## CuAgZn2 (#123), (102) face
r2SCAN results
surface energy: 1.14 J m-2

## Li2Sn2Se3 (#12)
AMSET without the carriers' screening of phonons (r²SCAN's bands fitted to HSE06's, with spin-orbit coupling) results
n-type carrier mobility at 600 K computed with AMSET: 33 cm2/V·s
n-type PF_max at 600 K calculated with AMSET: 2.6 μW/(cm K²)
AMSET-predicted Seebeck coefficient α at 600 K for 10¹⁹ cm⁻³ electron doping: -205 uV/K
ZT at optimal n-type doping (T = 600 K, assumed κ_L): 0.12
AMSET electron mobility along the second-best axis at 600 K: 29 cm2/V·s
polar optical phonon scattering rate of electrons in the pure crystal at 600 K: 206.1 per ps

## Ge(TeO3)2 (#14)
r²SCANh results
formation enthalpy: -1.31 eV/atom

## La3In5O12 (#230)
r2SCAN results
net spin moment: 0.00 μB per atom